Simulation summary

ScMgZr₂ (Pmm2); r2SCAN; CIELAB lightness L* 80; a* coordinate in CIELAB color space 1; CIE 1976 b* coordinate 2; chroma C* 2
C₈H₁₈Cl₄N₂O₄Pt (P2₁/c); r²SCAN+rVV10; minimum H–O interatomic distance 0.99 Å; minimum N–H interatomic distance 1.03 Å; minimum H–C interatomic distance 1.09 Å; minimum C–O interatomic distance 1.22 Å; minimum H–Cl interatomic distance 2.08 Å; minimum Pt–Cl interatomic distance 2.30 Å